DFT results

| Formula | Space group | System | Functional | Remark | Result | experiment |
|---|---|---|---|---|---|---|
| MgCdZnTeO6 | R3 | - | EV93 | - | mean electronic relative permittivity 3.862; long-wavelength refractive index (mean over directions) 1.965; birefringence (extraordinary less ordinary index) -0.059 | - |
| Sb₂O₂S | Pnnm, no. 58 | - | r²SCAN | - | mean electronic relative permittivity 9.861; long-wavelength refractive index (mean over directions) 3.140 | - |
| NaLuPo2 | R-3m | +2.4% uniaxial strain along [11-20], other dimensions held | GGA-PBEsol | doubtful | mean electronic relative permittivity 9.368; long-wavelength refractive index (mean over directions) 3.061 | - |
| Rb3K2I5 | Immm | - | r²SCAN | - | mean electronic relative permittivity 2.781; long-wavelength refractive index (mean over directions) 1.668 | - |
| Cd₂Mg₃S₂Te₃ | R3m, no. 160 | - | GGA-PBEsol | doubtful | mean electronic relative permittivity 6.157; long-wavelength refractive index (mean over directions) 2.481 | - |
| NaLiCdI4 | P2/m | - | GGA-PBEsol | - | mean electronic relative permittivity 4.348; long-wavelength refractive index (mean over directions) 2.085 | - |
| Rb₂NaAgTiSe₄ | C222, no. 21 | at 8 GPa | r2SCAN+D3(BJ)-ATM | doubtful | mean electronic relative permittivity 5.335; long-wavelength refractive index (mean over directions) 2.310 | - |
| Cs₂K₃ClI₄ | Immm, no. 71 | - | GGA-PBEsol | - | mean electronic relative permittivity 2.828; long-wavelength refractive index (mean over directions) 1.682 | - |
| anatase (TiO₂) | - | - | r²SCAN | - | mean electronic relative permittivity 6.014; long-wavelength refractive index (mean over directions) 2.452; birefringence (extraordinary less ordinary index) -0.090 | electronic permittivity = 6.25 (anatase, single crystal, from square of refractive index), refractive index = 2.554 (anatase, at 589 nm), size of the birefringence = 0.073 (anatase, at 589 nm) |
| Cs4SiGeS6 | Cm | - | r²SCAN | - | mean electronic relative permittivity 3.338; long-wavelength refractive index (mean over directions) 1.827 | - |
| ZnCd₃In₂P₂N₈ | P1, no. 1 | - | r²SCAN | doubtful | mean electronic relative permittivity 5.865; long-wavelength refractive index (mean over directions) 2.422 | - |
| CsK₃H₄O₄ | P1, no. 1 | - | GGA-PBEsol | - | mean electronic relative permittivity 2.718; long-wavelength refractive index (mean over directions) 1.649 | - |
| MgCdZnTe₃ | P6₃mc, no. 186 | - | GGA-PBEsol | doubtful | mean electronic relative permittivity 7.642; mean lattice thermal conductivity at 300 K 4.096 W/(m K); lattice thermal conductivity across the c axis at 300 K 4.529 W/(m K); lattice thermal conductivity along the c axis at 300 K 3.229 W/(m K); mean lattice thermal conductivity at 300 K with a single isotope of each element 4.189 W/(m K); long-wavelength refractive index (mean over directions) 2.764 | - |
| Sr2GeSe4 | P21/m | on the lattice of Sr2GeS4 | GGA-PBEsol | doubtful | mean electronic relative permittivity 7.446; long-wavelength refractive index (mean over directions) 2.729 | - |
| BaTiNb2O8 | P-3m1 | +1.5% uniaxial strain along [11-20] | r²SCAN | - | mean electronic relative permittivity 3.875; long-wavelength refractive index (mean over directions) 1.968 | - |
| Y2S3 | Fddd | on the lattice of Sc2S3 | GGA-PBEsol | doubtful | mean electronic relative permittivity 8.558; long-wavelength refractive index (mean over directions) 2.925 | unstrained Y2S3 (P21/m): refractive index = 2.61 (at 589 nm) |